Simulation summary

Compound, Space group, Case, Method, Remark, Result
La2Ni2I, P-6m2, -, r²SCAN, -, density of states within about 0.2 eV of the Fermi energy 0.882 states/eV per atom
PtPdGeSi, Pmn21, "(100) facet, t_film = 8.9 Å", GGA-PBE, -, density of states within about 0.2 eV of the Fermi energy 0.418 states/eV per atom
hcp yttrium, P63/mmc, "(11-20) facet, t_film = 5.4 Å", GGA-PBEsol, -, density of states within about 0.2 eV of the Fermi energy 2.073 states/eV per atom
TaMoGe2Si2, C2/m, "(100) facet, t_film = 4.1 Å", GGA-PBEsol, -, density of states within about 0.2 eV of the Fermi energy 0.815 states/eV per atom
Fe3Sn, Fm-3m, "(110) surface, 8.4 Å film", LDA, -, density of states within about 0.2 eV of the Fermi energy 0.965 states/eV per atom; spin polarisation of the electronic states near the Fermi level -47.94 %; largest local magnetic moment (spin contribution) 2.639 μB
ordered W0.8Mo0.2, R-3m, "(0001) facet, t_film = 18.2 Å", r²SCAN, -, density of states within about 0.2 eV of the Fermi energy 0.444 states/eV per atom
Cu (copper), -, "(001) facet, t_film = 10.7 Å", GGA-PBEsol, -, density of states within about 0.2 eV of the Fermi energy 0.292 states/eV per atom
CuAu-type MgIn, -, "(110) facet, t_film = 11.6 Å", GGA-PBEsol, -, density of states within about 0.2 eV of the Fermi energy 0.491 states/eV per atom
WC-type vanadium nitride, P-6m2, "(11-20) facet, t_film = 9.5 Å", WC, -, density of states within about 0.2 eV of the Fermi energy 0.527 states/eV per atom
SrGa2Al2, C2/m, -, GGA-PBE, -, density of states within about 0.2 eV of the Fermi energy 0.239 states/eV per atom
TiNbP2, Imm2, "(100) surface, 6.6 Å film", GGA-PBEsol, -, density of states within about 0.2 eV of the Fermi energy 0.994 states/eV per atom
ScCoSi, Pnma, "(010) surface, 7.9 Å film", r²SCAN, -, density of states within about 0.2 eV of the Fermi energy 0.843 states/eV per atom
BaFe2S4, I4/m, -, RPBE, -, density of states within about 0.2 eV of the Fermi energy 0.624 states/eV per atom
Ag3Zn, Pm-3m, -, vdW-DF, -, density of states within about 0.2 eV of the Fermi energy 0.277 states/eV per atom; average electron speed at the Fermi level 12.74 10⁵ m/s
Ga2CO, P3m1, "(11-20) facet, t_film = 9.9 Å", GGA-PBEsol, doubtful, density of states within about 0.2 eV of the Fermi energy 0.084 states/eV per atom
AgPAsI, Pmm2, -, LDA, -, density of states within about 0.2 eV of the Fermi energy 0.371 states/eV per atom; average electron speed at the Fermi level 6.981 10⁵ m/s
IrPdGe, P4/nmm, -, r²SCAN, -, density of states within about 0.2 eV of the Fermi energy 0.655 states/eV per atom
NbSiAs, P4/nmm, -, r²SCAN, -, density of states within about 0.2 eV of the Fermi energy 0.189 states/eV per atom
2H-silver, -, "(10-10) facet, t_film = 9.9 Å", GGA-PBEsol, doubtful, density of states within about 0.2 eV of the Fermi energy 0.245 states/eV per atom
AgFeAs, P4/nmm, "(001) facet, t_film = 18.0 Å", r²SCAN, doubtful, density of states within about 0.2 eV of the Fermi energy 0.427 states/eV per atom
Ta2NbSi6, C222, "(001) surface, 6.6 Å film", GGA-PBEsol, -, density of states within about 0.2 eV of the Fermi energy 0.838 states/eV per atom
IrO2, P42/mnm, "(001) surface, 7.9 Å film", GGA-PBE, -, density of states within about 0.2 eV of the Fermi energy 0.848 states/eV per atom
VSiC2, R3m, "(11-20) facet, t_film = 7.7 Å", GGA-PBEsol, -, density of states within about 0.2 eV of the Fermi energy 0.402 states/eV per atom
layered LiTiO2, R-3m, "(11-20) facet, t_film = 8.6 Å", LDA, -, density of states within about 0.2 eV of the Fermi energy 0.396 states/eV per atom